Computed values

| Crystal | Case | Theory | Result |
|---|---|---|---|
| gaseous Si(allyl)Me3 | name: (allyl)trimethylsilane | ωB97X-D3(BJ) | min. Si-C distance (centre to ligand) 1.873 angstrom; longest centre–ligand distance r_max(Si–C) 3.712 angstrom; angle subtended at Si by two C atoms 110 degrees; smallest C-Si-allyl angle 90 degrees; largest C-Si-allyl angle 135 degrees |
| gaseous SiCpF3 | - | PBE0-D3(BJ) | shortest Si-C distance, centre to ligand 1.853 angstrom; r_max(Si–C), central atom to ligand 3.522 angstrom; R(Si-F), central atom-ligand 1.573 angstrom; IAO atomic charge at the Si center 1.95 e; Q_Bader of the central Si 3.21 e |